formula & system & functional & remark & Arrhenius activation energy of the reaction from the adsorbed state (250 °C) [eV] & log10 of the rate constant of the reaction from the adsorbed state in s⁻¹ (250 °C) & log10 of the reverse rate constant in s⁻¹ (250 °C) & log10 of the reaction probability per collision (250 °C) \\
\hline
Cu(111) (clean surface) & reaction Ru(EtCp)2 → C14H17Ru* + H* (by C-H scission; Ru(EtCp)2 = bis(ethylcyclopentadienyl)ruthenium) at a full inhibitor layer of trichloro(propyl)silane (bound by Si(nPr)Cl3 → SiC3H7Cl2* + Cl*; 2.0 per nm²), less one molecule per cell,, at a gas pressure of 10 Pa, in a 1.48 nm² simulation cell & transition-state theory on optB88-vdW//r2SCAN+rVV10 & not checked against measurements; an unconfirmed saddle; the inhibitors move aside, over an unknown barrier; with estimated vibrations & 1.15 & 2.8 & 4.6 & -3.1 \\